Computed values

Within DD-RSH-CAM, Bi on Sb's site in rhombohedral Sb2Te3 in R-3m is found to have a Bi–Te nearest-neighbour bond length for charge 0 of 3.07 Å and an off-centre displacement of the Bi atom at charge 0 of 0.02 Å.